crystal  symmetry  functional  result  experiment
Ag2CdSiTe3Se  Cm  G₀W₀@r2SCAN (with r2SCAN's spin-orbit coupling added)  computed lowest direct G₀W₀ quasiparticle gap including SOC 1.14 eV; computed energy difference between the lowest direct and fundamental quasiparticle gaps (G₀W₀ including spin–orbit coupling) 0.00 eV  -
HfZrCS  P-3m1, No. 164  r²SCAN  volume per atom 15.2 Å^3/atom  -
InAlO3  R-3  HSE06  computed E_g^dir 4.54 eV; computed band gap including spin-orbit coupling 4.33 eV  -
CaTaAsO6  Pna21  r²SCAN  density 6.34 g/cm³; E_hull (compound itself excluded from the hull) 59 meV/atom; atomisation energy per atom 5.88 eV/atom  -
CaCoC2  Cmcm, No. 63  r²SCAN  density 4.08 g/cm³; atomisation energy per atom 5.60 eV/atom; total density of states (TDOS) at E_F 0.309 per eV per atom  -
Ba3TiO5  P4/ncc, No. 130  HSE06  computed bandgap energy 4.35 eV  -
Li2Y2Ge3  Cmcm, No. 63  r²SCAN  volume per atom 19.1 Å^3/atom  -
Fe7Co12Si5  C2/m, No. 12  r²SCAN  site magnetic moment (max.) 3.22 Bohr magnetons; magnetisation μ_0M 1.74 T; unsigned degree of spin polarisation at E_F 38 %; ferromagnetic stabilization energy relative to the lowest competing magnetic order 60 meV per magnetic atom  -
Sc2Ti2Cu2C3  P-3m1  r²SCAN  total magnetic moment per atom 0.00 μ_B/atom  -
B20 cobalt monogermanide  -  PBEsol  E_form -0.30 eV/atom  -
Ga3AlSb4  P-43m  DD-RSH-CAM with spin-orbit coupling  computed bandgap energy 0.87 eV  -
BeTe  P42/mnm  r2SCAN+rVV10  density 4.83 g/cm³; E_hull (compound itself excluded from the hull) 77 meV/atom; atomisation energy per atom 3.58 eV/atom  BeTe (F-43m): cohesive energy 661 kJ/mol (heats of formation); BeTe (zincblende, F-43m): density 5.09 g/cm³ (calculated (X-ray) density)